Within RPBE//rev-vdW-DF2, the reaction Rh(MeCp)(chd)* → Rh(chd)* + (MeCp)* on Rh(100) (chd: 1,3-cyclohexadiene) (remark: this method puts whole depositions too far uphill; an adsorbed state has a lower form, perhaps behind a barrier) is found to have a reaction energy (each species adsorbed separately) of -1.94 eV.